Relaxed structures from a DFT study of Y at the Σ3 (110) twist grain boundary in bcc Mo

They can include metastable forms and reference structures, such as a clean host or a free molecule. Learned potentials proposed many of the starting structures, and made any amorphous part.

A periodic cell (Mo155Y), relaxed in r2SCAN with the first 24 atoms held:
156
Lattice="7.7178 5.4573 0 -7.7178 5.4573 0 -1.2939 -1.0299 29.1011" pbc="T T T"
Mo -3.859 4.106 0.008
Mo 3.859 4.106 0.008
Mo -3.859 6.834 0.008
Mo 3.859 6.834 0.008
Mo -1.278 2.285 0.075
Mo 1.276 3.164 0.08
Mo -1.278 5.014 0.075
Mo 6.44 5.014 0.075
Mo -6.442 5.892 0.08
Mo 1.276 5.893 0.08
Mo -1.278 7.742 0.075
Mo 1.276 8.621 0.08
Mo -3.873 1.317 26.81
Mo 1.288 2.204 26.816
Mo -3.873 4.046 26.81
Mo 3.845 4.046 26.81
Mo -6.43 4.932 26.816
Mo 1.288 4.933 26.816
Mo -3.873 6.774 26.81
Mo 1.288 7.661 26.816
Mo -1.293 0.379 26.88
Mo -1.293 3.108 26.88
Mo -1.293 5.836 26.88
Mo -1.293 8.565 26.88
Mo 0.002 1.364 2.281
Mo 2.576 2.279 2.266
Mo -2.573 3.183 2.267
Mo 0.001 4.093 2.28
Mo -5.141 5.007 2.267
Mo 2.577 5.008 2.268
Mo -2.573 5.912 2.265
Mo 5.145 5.912 2.268
Mo 0.001 6.821 2.281
Mo 2.575 7.736 2.266
Mo -2.572 8.641 2.267
Mo 0.001 9.55 2.28
Mo -1.286 2.282 4.491
Mo 1.29 3.185 4.491
Mo -3.858 4.098 4.483
Mo 3.86 4.097 4.484
Mo -1.286 5.009 4.492
Mo 6.432 5.01 4.491
Mo -6.428 5.915 4.489
Mo 1.29 5.914 4.49
Mo -3.856 6.827 4.484
Mo 3.862 6.826 4.487
Mo -1.286 7.739 4.49
Mo 1.29 8.642 4.49
Mo 0.003 1.371 6.713
Mo 2.577 2.281 6.715
Mo -2.571 3.19 6.717
Mo 0.003 4.102 6.713
Mo -5.138 5.008 6.715
Mo 2.577 5.009 6.717
Mo -2.573 5.919 6.711
Mo 5.143 5.918 6.71
Mo 0.003 6.829 6.714
Mo 2.579 7.737 6.715
Mo -2.572 8.651 6.713
Mo 0.002 9.558 6.713
Mo -1.29 2.29 8.933
Mo 1.289 3.188 8.942
Mo -3.858 4.104 8.943
Mo 3.862 4.106 8.941
Mo -1.282 5.016 8.943
Mo 6.435 5.019 8.94
Mo -6.428 5.919 8.934
Mo 1.292 5.918 8.94
Mo -3.854 6.834 8.939
Mo 3.86 6.831 8.948
Mo -1.283 7.742 8.933
Mo 1.291 8.646 8.937
Mo -5.137 5.011 11.144
Mo -2.563 5.925 11.146
Mo -0.003 9.552 11.139
Mo 0.004 1.378 11.158
Mo 2.587 2.302 11.151
Mo -2.571 3.195 11.172
Mo 0.006 4.108 11.158
Mo 2.573 5.017 11.174
Mo 5.142 5.92 11.167
Mo 0.011 6.841 11.156
Mo 2.571 7.744 11.167
Mo -2.567 8.657 11.154
Mo -6.505 5.936 13.25
Mo -1.292 2.325 13.37
Mo 1.288 3.169 13.389
Mo -3.837 4.082 13.396
Mo 3.864 4.091 13.435
Mo -1.255 5.044 13.35
Mo 6.426 5.032 13.358
Mo 1.288 5.917 13.386
Mo -3.792 6.848 13.354
Mo 3.864 6.815 13.428
Mo -1.256 7.767 13.352
Mo 1.287 8.666 13.382
Mo -0.136 1.354 15.677
Mo -0.022 4.051 15.687
Mo -2.516 4.893 15.738
Mo 5.124 4.934 15.746
Y -5.19 5.763 15.659
Mo -0.023 6.765 15.676
Mo -2.592 7.669 15.736
Mo -0.057 9.467 15.682
Mo -2.593 2.193 15.751
Mo -5.156 2.958 15.76
Mo 2.577 3.171 15.775
Mo 2.572 5.807 15.765
Mo -1.302 8.561 17.949
Mo -1.301 0.377 17.959
Mo 1.264 2.213 17.955
Mo -1.297 3.103 17.981
Mo -3.866 4.007 17.972
Mo 3.847 4.021 17.967
Mo -6.478 4.908 18.011
Mo 1.259 4.944 17.971
Mo -1.296 5.832 17.956
Mo 3.855 6.726 17.983
Mo -3.845 6.761 18.015
Mo 1.267 7.646 17.96
Mo -0.017 1.3 20.185
Mo -2.581 2.203 20.184
Mo -5.15 3.099 20.184
Mo 2.554 3.115 20.186
Mo -0.014 4.021 20.176
Mo -2.577 4.922 20.192
Mo 5.141 4.928 20.181
Mo -5.158 5.838 20.184
Mo 2.559 5.835 20.182
Mo -0.017 6.753 20.174
Mo -2.584 7.658 20.168
Mo -0.011 9.478 20.162
Mo -1.294 0.381 22.407
Mo -3.867 1.295 22.408
Mo 1.273 2.202 22.406
Mo -1.296 3.112 22.418
Mo -3.868 4.024 22.406
Mo 3.851 4.023 22.401
Mo -6.442 4.93 22.404
Mo 1.272 4.93 22.408
Mo -1.299 5.843 22.405
Mo -3.869 6.754 22.403
Mo 1.271 7.659 22.402
Mo -1.295 8.57 22.421
Mo -0.01 1.299 24.626
Mo -2.578 2.202 24.622
Mo -5.156 3.118 24.614
Mo 2.563 3.117 24.614
Mo -7.729 4.028 24.623
Mo -0.011 4.03 24.623
Mo -2.579 4.933 24.625
Mo 5.137 4.933 24.628
Mo -5.156 5.847 24.611
Mo 2.562 5.846 24.61
Mo -0.008 6.756 24.629
Mo -2.579 7.66 24.622

A periodic cell (Mo155Y), relaxed in r2SCAN with the first 24 atoms held:
156
Lattice="7.7178 5.4573 0 -7.7178 5.4573 0 -1.2939 -1.0299 29.1011" pbc="T T T"
Mo -3.859 4.106 0.008
Mo 3.859 4.106 0.008
Mo -3.859 6.834 0.008
Mo 3.859 6.834 0.008
Mo -1.278 2.285 0.075
Mo 1.276 3.164 0.08
Mo -1.278 5.014 0.075
Mo 6.44 5.014 0.075
Mo -6.442 5.892 0.08
Mo 1.276 5.893 0.08
Mo -1.278 7.742 0.075
Mo 1.276 8.621 0.08
Mo -3.873 1.317 26.81
Mo 1.288 2.204 26.816
Mo -3.873 4.046 26.81
Mo 3.845 4.046 26.81
Mo -6.43 4.932 26.816
Mo 1.288 4.933 26.816
Mo -3.873 6.774 26.81
Mo 1.288 7.661 26.816
Mo -1.293 0.379 26.88
Mo -1.293 3.108 26.88
Mo -1.293 5.836 26.88
Mo -1.293 8.565 26.88
Mo 0.003 1.358 2.279
Mo 2.578 2.272 2.269
Mo -2.57 3.176 2.266
Mo 0.002 4.086 2.283
Mo -5.14 5 2.266
Mo 2.577 5.001 2.265
Mo -2.571 5.904 2.268
Mo 5.147 5.905 2.268
Mo 0.003 6.816 2.278
Mo 2.579 7.73 2.269
Mo -2.571 8.634 2.266
Mo 0.004 9.544 2.283
Mo -1.283 2.268 4.493
Mo 1.292 3.172 4.488
Mo -3.853 4.085 4.487
Mo 3.865 4.086 4.486
Mo -1.281 4.999 4.486
Mo 6.436 4.998 4.489
Mo -6.424 5.901 4.492
Mo 1.293 5.901 4.491
Mo -3.855 6.813 4.483
Mo 3.863 6.813 4.48
Mo -1.283 7.725 4.492
Mo 1.293 8.629 4.489
Mo 0.009 1.352 6.716
Mo 2.584 2.262 6.716
Mo -2.568 3.173 6.706
Mo 0.007 4.079 6.72
Mo -5.138 4.991 6.716
Mo 2.584 4.992 6.712
Mo -2.571 5.898 6.718
Mo 5.153 5.903 6.721
Mo 0.007 6.809 6.712
Mo 2.585 7.72 6.718
Mo -2.568 8.63 6.709
Mo 0.007 9.538 6.714
Mo 1.301 3.174 8.932
Mo 3.869 4.08 8.942
Mo -1.283 4.986 8.939
Mo 6.435 4.983 8.928
Mo -6.422 5.897 8.935
Mo 1.297 5.895 8.937
Mo -3.847 6.814 8.934
Mo 3.872 6.811 8.946
Mo -1.279 7.719 8.937
Mo 1.291 8.616 8.933
Mo -1.276 2.259 8.952
Mo -3.853 4.079 8.957
Mo -0.015 1.366 11.112
Mo -5.102 4.966 11.116
Mo 0.002 6.789 11.137
Mo -2.564 8.618 11.146
Mo 2.593 2.272 11.169
Mo -2.561 3.161 11.175
Mo 0.01 4.082 11.157
Mo 2.598 5.002 11.154
Mo -2.56 5.89 11.166
Mo 5.153 5.89 11.171
Mo 2.589 7.705 11.167
Mo 0.007 9.525 11.153
Mo -1.27 2.283 13.383
Mo 1.282 3.234 13.355
Mo 3.88 4.085 13.442
Mo -1.264 5.003 13.372
Mo 6.374 4.966 13.383
Mo 1.281 5.873 13.363
Mo -1.269 7.719 13.369
Mo 1.285 8.487 13.36
Mo -3.806 4.041 13.45
Y -6.388 5.837 13.47
Mo -3.727 6.839 13.451
Mo 3.874 6.797 13.455
Mo -5.151 3.146 15.746
Mo 2.562 3.095 15.741
Mo -0.012 4.05 15.691
Mo 2.563 5.849 15.747
Mo -0.007 6.773 15.696
Mo -0.023 9.498 15.72
Mo -0.079 1.346 15.775
Mo -2.609 2.231 15.77
Mo -2.568 4.956 15.761
Mo 5.108 4.962 15.774
Mo -2.569 7.706 15.755
Mo -5.072 5.863 15.887
Mo -1.301 0.402 17.977
Mo 1.267 2.239 17.975
Mo -1.297 3.136 17.971
Mo -3.859 4.026 17.986
Mo 3.848 4.04 17.966
Mo -6.446 4.948 17.982
Mo 1.28 4.953 17.951
Mo -1.287 5.856 17.958
Mo -3.865 6.769 17.97
Mo 3.843 6.774 17.967
Mo 1.28 7.681 17.954
Mo -1.293 8.587 17.953
Mo -0.013 1.313 20.18
Mo -2.578 2.219 20.187
Mo -5.156 3.124 20.182
Mo 2.564 3.122 20.176
Mo -0.01 4.042 20.177
Mo -2.579 4.954 20.18
Mo 5.136 4.951 20.176
Mo -5.154 5.854 20.186
Mo 2.562 5.854 20.178
Mo -0.008 6.766 20.171
Mo -2.571 7.683 20.187
Mo -0.007 9.498 20.174
Mo -1.293 0.396 22.414
Mo -3.866 1.309 22.406
Mo 1.276 2.214 22.405
Mo -1.294 3.128 22.413
Mo -3.865 4.039 22.407
Mo 3.852 4.04 22.407
Mo -6.444 4.94 22.406
Mo 1.277 4.942 22.404
Mo -1.291 5.852 22.415
Mo -3.865 6.766 22.408
Mo 1.274 7.67 22.405
Mo -1.296 8.581 22.408
Mo -0.01 1.307 24.623
Mo -2.579 2.209 24.624
Mo -5.154 3.124 24.613
Mo 2.563 3.125 24.611
Mo -7.726 4.036 24.625
Mo -0.009 4.034 24.624
Mo -2.578 4.938 24.624
Mo 5.14 4.937 24.622
Mo -5.153 5.854 24.613
Mo 2.563 5.853 24.612
Mo -0.01 6.764 24.621
Mo -2.577 7.668 24.623

A periodic cell (Mo155Y), relaxed in r2SCAN with the first 24 atoms held:
156
Lattice="7.7178 5.4573 0 -7.7178 5.4573 0 -1.2939 -1.0299 29.1011" pbc="T T T"
Mo -3.859 4.106 0.008
Mo 3.859 4.106 0.008
Mo -3.859 6.834 0.008
Mo 3.859 6.834 0.008
Mo -1.278 2.285 0.075
Mo 1.276 3.164 0.08
Mo -1.278 5.014 0.075
Mo 6.44 5.014 0.075
Mo -6.442 5.892 0.08
Mo 1.276 5.893 0.08
Mo -1.278 7.742 0.075
Mo 1.276 8.621 0.08
Mo -3.873 1.317 26.81
Mo 1.288 2.204 26.816
Mo -3.873 4.046 26.81
Mo 3.845 4.046 26.81
Mo -6.43 4.932 26.816
Mo 1.288 4.933 26.816
Mo -3.873 6.774 26.81
Mo 1.288 7.661 26.816
Mo -1.293 0.379 26.88
Mo -1.293 3.108 26.88
Mo -1.293 5.836 26.88
Mo -1.293 8.565 26.88
Mo -0.002 1.365 2.283
Mo 2.572 2.28 2.266
Mo -2.577 3.184 2.268
Mo -0.002 4.094 2.279
Mo -5.146 5.009 2.269
Mo 2.572 5.008 2.268
Mo -2.577 5.913 2.266
Mo 5.142 5.913 2.265
Mo -0.003 6.822 2.283
Mo 2.572 7.737 2.267
Mo -2.577 8.641 2.269
Mo -0.004 9.55 2.279
Mo -1.293 2.283 4.489
Mo 1.283 3.187 4.492
Mo -3.863 4.099 4.483
Mo 3.855 4.1 4.48
Mo -1.294 5.011 4.492
Mo 6.425 5.011 4.493
Mo -6.437 5.913 4.485
Mo 1.282 5.914 4.488
Mo -3.864 6.827 4.487
Mo 3.853 6.826 4.486
Mo -1.294 7.74 4.489
Mo 1.283 8.645 4.491
Mo -0.007 1.376 6.72
Mo 2.567 2.282 6.707
Mo -2.584 3.192 6.714
Mo -0.01 4.103 6.717
Mo -5.148 5.014 6.72
Mo 2.564 5.009 6.722
Mo -2.581 5.921 6.715
Mo 5.132 5.92 6.711
Mo -0.009 6.831 6.715
Mo 2.567 7.74 6.711
Mo -2.586 8.649 6.717
Mo -0.008 9.561 6.712
Mo -1.304 2.281 8.933
Mo -3.873 4.098 8.935
Mo 3.843 4.1 8.946
Mo -1.299 5.015 8.935
Mo 6.418 5.017 8.938
Mo -6.438 5.926 8.939
Mo 1.28 5.93 8.928
Mo 3.846 6.832 8.943
Mo -1.293 7.754 8.934
Mo 1.277 8.651 8.936
Mo 1.274 3.196 8.952
Mo -3.868 6.833 8.957
Mo 0.014 4.091 11.109
Mo -2.62 5.947 11.115
Mo 2.561 7.75 11.145
Mo -0.006 9.582 11.14
Mo -0.014 1.375 11.157
Mo 2.557 2.292 11.177
Mo -2.595 3.183 11.17
Mo -5.162 5.019 11.166
Mo 2.562 5.02 11.171
Mo 5.117 5.909 11.154
Mo -0.01 6.847 11.152
Mo -2.592 8.664 11.167
Mo -1.279 2.229 13.35
Mo 1.269 3.176 13.389
Mo -3.99 4.045 13.45
Mo 6.435 5.049 13.363
Mo -6.453 5.911 13.378
Mo 1.342 5.953 13.386
Mo -3.919 6.841 13.447
Mo 3.837 6.801 13.441
Mo -1.292 7.898 13.37
Mo 1.268 8.653 13.373
Mo 3.837 4.087 13.452
Y -1.328 5.09 13.466
Mo 0.003 1.304 15.692
Mo -2.571 2.22 15.734
Mo 5.144 4.93 15.74
Mo 0.02 6.771 15.73
Mo -2.576 7.639 15.743
Mo 0.001 9.494 15.7
Mo -5.156 3.075 15.756
Mo 2.597 3.091 15.776
Mo 0.064 4.007 15.772
Mo -5.157 5.827 15.768
Mo 2.6 5.814 15.776
Mo -2.648 4.916 15.873
Mo -1.288 0.378 17.952
Mo 1.288 2.198 17.971
Mo -1.275 3.093 17.973
Mo -3.857 4.018 17.965
Mo 3.868 4.012 17.968
Mo -6.438 4.935 17.957
Mo 1.292 4.93 17.978
Mo -1.282 5.842 17.981
Mo 3.864 6.747 17.964
Mo -3.865 6.76 17.985
Mo 1.284 7.659 17.952
Mo -1.29 8.568 17.958
Mo -0.002 1.29 20.176
Mo -2.572 2.209 20.176
Mo -5.154 3.107 20.186
Mo 2.571 3.112 20.187
Mo 0 4.02 20.18
Mo -2.571 4.935 20.185
Mo 5.147 4.935 20.179
Mo -5.146 5.834 20.179
Mo 2.573 5.838 20.176
Mo -0.004 6.749 20.175
Mo -2.57 7.666 20.183
Mo -0.004 9.481 20.171
Mo -1.29 0.386 22.411
Mo -3.86 1.297 22.407
Mo 1.281 2.199 22.406
Mo -1.29 3.113 22.412
Mo -3.861 4.028 22.407
Mo 3.858 4.028 22.406
Mo -6.44 4.932 22.408
Mo 1.279 4.931 22.407
Mo -1.287 5.845 22.413
Mo -3.861 6.755 22.407
Mo 1.282 7.661 22.401
Mo -1.288 8.572 22.411
Mo -0.007 1.302 24.624
Mo -2.575 2.204 24.623
Mo -5.152 3.118 24.611
Mo 2.567 3.119 24.613
Mo -7.724 4.029 24.621
Mo -0.006 4.029 24.623
Mo -2.576 4.932 24.624
Mo 5.143 4.932 24.623
Mo -5.151 5.848 24.613
Mo 2.567 5.849 24.61
Mo -0.007 6.758 24.625
Mo -2.575 7.662 24.624

A periodic cell (Mo155Y), relaxed in r2SCAN with the first 24 atoms held:
156
Lattice="7.7178 5.4573 0 -7.7178 5.4573 0 -1.2939 -1.0299 29.1011" pbc="T T T"
Mo -3.859 4.106 0.008
Mo 3.859 4.106 0.008
Mo -3.859 6.834 0.008
Mo 3.859 6.834 0.008
Mo -1.278 2.285 0.075
Mo 1.276 3.164 0.08
Mo -1.278 5.014 0.075
Mo 6.44 5.014 0.075
Mo -6.442 5.892 0.08
Mo 1.276 5.893 0.08
Mo -1.278 7.742 0.075
Mo 1.276 8.621 0.08
Mo -3.873 1.317 26.81
Mo 1.288 2.204 26.816
Mo -3.873 4.046 26.81
Mo 3.845 4.046 26.81
Mo -6.43 4.932 26.816
Mo 1.288 4.933 26.816
Mo -3.873 6.774 26.81
Mo 1.288 7.661 26.816
Mo -1.293 0.379 26.88
Mo -1.293 3.108 26.88
Mo -1.293 5.836 26.88
Mo -1.293 8.565 26.88
Mo -0.001 1.359 2.28
Mo 2.573 2.273 2.267
Mo -2.575 3.177 2.266
Mo -0.002 4.087 2.281
Mo -5.145 5.001 2.266
Mo 2.573 5.001 2.268
Mo -2.576 5.906 2.267
Mo 5.142 5.905 2.268
Mo -0.001 6.816 2.279
Mo 2.573 7.73 2.267
Mo -2.574 8.635 2.266
Mo -0.001 9.544 2.281
Mo -1.291 2.269 4.491
Mo 1.285 3.173 4.491
Mo -3.862 4.085 4.485
Mo 3.855 4.086 4.486
Mo -1.29 4.997 4.49
Mo 6.427 4.998 4.49
Mo -6.433 5.903 4.491
Mo 1.285 5.902 4.489
Mo -3.861 6.814 4.483
Mo 3.857 6.815 4.484
Mo -1.291 7.727 4.49
Mo 1.284 8.63 4.489
Mo -0.005 1.351 6.713
Mo 2.569 2.264 6.718
Mo -2.579 3.173 6.713
Mo -0.005 4.083 6.712
Mo -5.146 4.992 6.713
Mo 2.572 4.993 6.712
Mo -2.582 5.904 6.713
Mo 5.138 5.902 6.715
Mo -0.005 6.81 6.713
Mo 2.569 7.718 6.714
Mo -2.581 8.632 6.714
Mo -0.005 9.54 6.714
Mo -1.294 2.266 8.942
Mo 1.286 3.165 8.933
Mo -3.868 4.077 8.938
Mo 3.855 4.08 8.948
Mo -1.294 4.993 8.935
Mo 6.421 4.993 8.941
Mo -6.44 5.896 8.942
Mo 1.279 5.892 8.938
Mo -3.864 6.807 8.944
Mo 3.851 6.805 8.941
Mo -1.294 7.722 8.937
Mo 1.279 8.627 8.932
Mo -2.59 3.15 11.149
Mo -5.159 4.986 11.147
Mo -2.586 5.899 11.143
Mo -0.001 6.819 11.139
Mo -0.011 1.348 11.156
Mo 2.566 2.258 11.171
Mo -0.007 4.078 11.154
Mo 2.572 4.99 11.167
Mo 5.14 5.893 11.174
Mo 2.562 7.71 11.154
Mo -2.576 8.623 11.17
Mo -0.017 9.529 11.156
Mo -1.212 4.982 13.242
Mo -3.935 4.043 13.348
Mo -6.467 5.875 13.35
Mo -1.291 2.295 13.385
Mo 1.29 3.132 13.369
Mo 3.851 4.073 13.431
Mo 6.426 4.999 13.381
Mo 1.291 5.883 13.364
Mo -3.88 6.808 13.406
Mo 3.849 6.796 13.435
Mo -1.291 7.703 13.381
Mo 1.25 8.608 13.355
Mo 0.016 1.308 15.685
Mo -5.137 3.114 15.742
Mo 0.131 4.007 15.675
Y -2.534 5.006 15.656
Mo -5.211 5.888 15.742
Mo 0.044 6.807 15.679
Mo 0.01 9.509 15.674
Mo -2.581 2.148 15.768
Mo 2.583 3.135 15.758
Mo 5.137 4.969 15.761
Mo 2.587 5.85 15.754
Mo -2.58 7.813 15.768
Mo 1.292 7.688 17.95
Mo -1.267 0.389 17.971
Mo 1.289 2.231 17.979
Mo -1.271 3.119 17.957
Mo -3.877 4.026 18.013
Mo 3.856 4.062 17.986
Mo -6.43 4.959 17.955
Mo 1.292 4.959 17.959
Mo -1.249 5.882 18.009
Mo -3.856 6.78 17.97
Mo 3.865 6.766 17.967
Mo -1.276 8.602 17.96
Mo 0.003 1.312 20.176
Mo -2.562 2.217 20.187
Mo -5.14 3.132 20.166
Mo 2.573 3.129 20.183
Mo 0.006 4.034 20.185
Mo -2.566 4.953 20.184
Mo 5.152 4.955 20.183
Mo -5.149 5.867 20.191
Mo 2.57 5.863 20.181
Mo 0 6.771 20.163
Mo -2.573 7.691 20.185
Mo 0.007 9.495 20.174
Mo -1.285 0.397 22.414
Mo -3.859 1.314 22.401
Mo 1.283 2.216 22.411
Mo -1.286 3.126 22.413
Mo -3.857 4.041 22.404
Mo 3.859 4.042 22.408
Mo -6.431 4.942 22.398
Mo 1.28 4.946 22.401
Mo -1.288 5.855 22.41
Mo -3.858 6.77 22.406
Mo 1.283 7.673 22.413
Mo -1.284 8.584 22.409
Mo -0.004 1.306 24.622
Mo -2.574 2.211 24.625
Mo -5.15 3.127 24.611
Mo 2.568 3.127 24.611
Mo -7.724 4.038 24.629
Mo -0.005 4.038 24.626
Mo -2.573 4.94 24.622
Mo 5.144 4.94 24.622
Mo -5.149 5.854 24.615
Mo 2.57 5.853 24.617
Mo -0.005 6.765 24.623
Mo -2.573 7.668 24.625

A periodic cell (Mo155Y), relaxed in r2SCAN with the first 24 atoms held:
156
Lattice="7.7178 5.4573 0 -7.7178 5.4573 0 -1.2939 -1.0299 29.1011" pbc="T T T"
Mo -3.859 4.106 0.008
Mo 3.859 4.106 0.008
Mo -3.859 6.834 0.008
Mo 3.859 6.834 0.008
Mo -1.278 2.285 0.075
Mo 1.276 3.164 0.08
Mo -1.278 5.014 0.075
Mo 6.44 5.014 0.075
Mo -6.442 5.892 0.08
Mo 1.276 5.893 0.08
Mo -1.278 7.742 0.075
Mo 1.276 8.621 0.08
Mo -3.873 1.317 26.81
Mo 1.288 2.204 26.816
Mo -3.873 4.046 26.81
Mo 3.845 4.046 26.81
Mo -6.43 4.932 26.816
Mo 1.288 4.933 26.816
Mo -3.873 6.774 26.81
Mo 1.288 7.661 26.816
Mo -1.293 0.379 26.88
Mo -1.293 3.108 26.88
Mo -1.293 5.836 26.88
Mo -1.293 8.565 26.88
Mo 0 1.365 2.282
Mo 2.574 2.279 2.266
Mo -2.574 3.183 2.269
Mo -0.001 4.093 2.28
Mo -5.144 5.008 2.269
Mo 2.573 5.008 2.269
Mo -2.575 5.911 2.266
Mo 5.142 5.911 2.266
Mo -0.001 6.821 2.282
Mo 2.574 7.737 2.266
Mo -2.575 8.64 2.269
Mo -0.001 9.55 2.28
Mo -1.291 2.28 4.487
Mo 1.286 3.185 4.492
Mo -3.86 4.097 4.484
Mo 3.856 4.097 4.484
Mo -1.29 5.009 4.492
Mo 6.428 5.011 4.491
Mo -6.432 5.914 4.488
Mo 1.287 5.915 4.487
Mo -3.861 6.826 4.486
Mo 3.857 6.826 4.487
Mo -1.29 7.737 4.489
Mo 1.285 8.641 4.491
Mo -0.002 1.375 6.719
Mo 2.574 2.279 6.717
Mo -2.578 3.193 6.719
Mo -0.004 4.099 6.707
Mo -5.147 5.007 6.715
Mo 2.571 5.006 6.72
Mo -2.58 5.92 6.715
Mo 5.139 5.921 6.712
Mo -0.005 6.824 6.719
Mo 2.572 7.736 6.714
Mo -2.578 8.65 6.713
Mo -0.004 9.557 6.71
Mo -1.292 2.29 8.942
Mo -3.87 4.094 8.939
Mo 3.86 4.11 8.939
Mo 6.426 5.018 8.936
Mo -6.44 5.911 8.928
Mo 1.281 5.915 8.941
Mo -3.864 6.832 8.936
Mo 3.853 6.831 8.943
Mo -1.289 7.751 8.93
Mo 1.281 8.644 8.935
Mo 1.284 3.19 8.951
Mo -1.295 5.015 8.953
Mo 2.537 2.304 11.116
Mo -2.549 5.903 11.115
Mo -0.007 9.563 11.133
Mo -0.01 1.379 11.157
Mo -2.584 3.183 11.174
Mo -0.005 4.105 11.166
Mo -5.163 5.003 11.157
Mo 2.572 5.023 11.174
Mo 5.146 5.934 11.159
Mo -0.002 6.835 11.157
Mo 2.559 7.732 11.161
Mo -2.569 8.662 11.161
Mo -1.277 2.311 13.382
Mo 1.262 3.207 13.387
Mo 3.844 4.188 13.439
Mo -1.267 5.018 13.382
Mo 6.445 5.057 13.375
Mo -6.527 5.873 13.374
Mo 1.268 5.911 13.386
Mo 3.853 6.815 13.444
Mo -1.2 7.808 13.375
Mo 1.264 8.624 13.381
Mo -3.858 3.981 13.452
Y -3.865 6.809 13.482
Mo -0.013 1.315 15.695
Mo -0.008 4.037 15.708
Mo 5.13 4.939 15.747
Mo 0.002 6.759 15.698
Mo -0.005 9.496 15.697
Mo -2.582 2.192 15.762
Mo -5.145 3.085 15.758
Mo 2.558 3.117 15.792
Mo -2.577 4.908 15.779
Mo -5.178 5.797 15.826
Mo 2.568 5.83 15.769
Mo -2.549 7.686 15.826
Mo -6.438 4.935 17.949
Mo -1.294 8.564 17.947
Mo -1.29 0.378 17.959
Mo 1.271 2.215 17.972
Mo -1.289 3.104 17.967
Mo -3.856 4.009 17.979
Mo 3.846 4.028 17.979
Mo 1.276 4.939 17.968
Mo -1.284 5.827 17.97
Mo -3.863 6.746 17.984
Mo 3.854 6.747 17.972
Mo 1.277 7.663 17.96
Mo -0.006 1.29 20.171
Mo -2.575 2.204 20.183
Mo -5.154 3.112 20.177
Mo 2.564 3.113 20.183
Mo -0.007 4.023 20.179
Mo -2.575 4.933 20.184
Mo 5.144 4.933 20.177
Mo -5.151 5.84 20.18
Mo 2.565 5.841 20.183
Mo -0.009 6.756 20.171
Mo -2.577 7.664 20.181
Mo -0.007 9.481 20.184
Mo -1.293 0.388 22.415
Mo -3.864 1.299 22.404
Mo 1.277 2.201 22.407
Mo -1.291 3.114 22.412
Mo -3.865 4.027 22.406
Mo 3.854 4.028 22.407
Mo -6.442 4.931 22.403
Mo 1.276 4.933 22.405
Mo -1.292 5.845 22.413
Mo -3.864 6.756 22.405
Mo 1.278 7.658 22.408
Mo -1.291 8.572 22.409
Mo -0.008 1.3 24.622
Mo -2.578 2.204 24.625
Mo -5.154 3.12 24.61
Mo 2.564 3.119 24.611
Mo -7.726 4.03 24.623
Mo -0.008 4.03 24.624
Mo -2.577 4.933 24.623
Mo 5.141 4.932 24.621
Mo -5.153 5.848 24.614
Mo 2.565 5.847 24.613
Mo -0.008 6.759 24.622
Mo -2.577 7.662 24.625
